Computed values

1. Mo-site Al in the Mo(110)/a-Al2O3/Mo(110) junction enriched in O by 6.2 atoms/nm², 1.0 Å from the outermost electrode layer at interface 1, site with 6 Mo + 3 O nearest neighbours, areal density 8.9×10¹³ cm⁻²: r²SCAN (remark: one site in one model) minimum bond length at the Al atom (Al–O bond) 1.84 Å, net atomic charge of Al from Bader analysis 1.93 e
2. gas-phase silylation MoH2Cp2 + SiH2Cl2 → MoH(SiHCl2)Cp2 + H2: ωB97M-V//ωB97X-D3(BJ) (remark: not checked against measurements) enthalpy of reaction at 298 K -69.0 kJ/mol, reaction Gibbs free energy (T = 100 °C, p = 1 bar) -49.7 kJ/mol, reaction Gibbs free energy (T = 200 °C, p = 1 bar) -44.4 kJ/mol, reaction Gibbs free energy (T = 300 °C, p = 1 bar) -39.3 kJ/mol, reaction Gibbs free energy (T = 400 °C, p = 1 bar) -34.4 kJ/mol
3. Au [Fm-3m], free-standing 1.24 nm thick (100) film, 6 atomic layers, 300 K, current along [011]: r²SCAN (remark: not checked against measurements) ballistic conductance per unit width for a Fermi level shift of -0.2 eV 13.3 G₀/nm, ballistic conductance per unit width for a Fermi level shift of -0.1 eV 13.3 G₀/nm, ballistic conductance per unit width for a Fermi level shift of +0.1 eV 13.7 G₀/nm, ballistic conductance per unit width for a Fermi level shift of +0.2 eV 13.9 G₀/nm
4. amorphous Ga-Zn-O with Ga:Zn = 5:1, H atom (neighbours Zn at 1.93 Å (which has 4 O), Ga at 2.16 Å (4 O); nearest O at 2.29 and 2.40 Å) with the most spin in its sphere at interstitial H (charge 0; as H on metal; nearest metals Zn at 1.9 Å, Ga at 2.2 Å, Ga at 2.8 Å, Ga at 2.9 Å and Ga at 3.0 Å): HSE06 on r²SCAN geometries (remark: a learned potential made the glass; this form is never the stable one in HSE06) isotropic hyperfine coupling a_iso(¹H) 1204 MHz, ¹H HFCC (smallest-magnitude principal component) 1199 MHz, ¹H HFCC (intermediate-magnitude principal component) 1203 MHz, ¹H A-tensor principal value (largest by absolute value) 1210 MHz
5. amorphous InGaZnO4, Zn atom (neighbours O at 1.85, 1.92, 2.11 and 2.16 Å; nearest metal Ga at 2.82 Å; 2.77 Å from the defect) at an O vacancy (charge +1; the missing O was bonded to 1 Ga and 3 Zn; nearest metals Ga at 1.6 Å, Zn at 2.0 Å, Zn at 2.7 Å, Zn at 2.8 Å and Ga at 3.6 Å): LAK on r²SCAN geometries (remark: not checked against measurements; a learned potential made the glass; the isotropic part lacks core polarization; this form is never the stable one in HSE06) Fermi contact term a_iso for ⁶⁷Zn -5.9 MHz, ⁶⁷Zn HFC tensor principal value of least magnitude -4.9 MHz, principal ⁶⁷Zn hyperfine coupling constant of intermediate magnitude -6.0 MHz, principal ⁶⁷Zn HFCC (largest in magnitude) -6.8 MHz
6. beta-Si3N4 [P6_3/m], Pt_i, most stable configuration of each charge state: DD-r²SCAN (remark: not checked against measurements) defect relaxation volume in charge state +1 at E_F = E_VBM 3.7 Å3, relaxation volume in charge state +1 with the Fermi level at the conduction band minimum 5.9 Å3
7. 2H-WS2 [P63/mmc], Gd on W's site: DD-RSH-CAM (remark: this method missed its lab check) maximum stable charge state 0.00 e
8. elementary step SiClI* → SiI* + Cl* on the Si-terminated (210) surface of TiSi (cell with b < c < a): rev-vdW-DF2 TS Cl···Si distance (bond cleavage) 3.02 Å, imaginary frequency of the transition state (magnitude, rigid slab) 80 cm^-1, transition-state net Bader charge of the adsorbate -0.78 e, ΔZPE‡ (forward) -0.01 eV